Calculated properties

rhombohedral Ba1 Hf2 O6 Pb1 (R3, rhombohedral), temperature: 900, bands: hse06, doping: 19; r²SCAN's bands fitted to HSE06's (with spin-orbit coupling); HSE06+SOC band gap of the bands used (negative for band overlap) 4.65 eV
tetragonal Cd1 Ge2 Mg1 P4 (I4̄, tetragonal), temperature: 600, bands: hse06, doping: 19; r²SCAN's bands fitted to HSE06's (with spin-orbit coupling); HSE06+SOC band gap of the bands used (negative for band overlap) 2.13 eV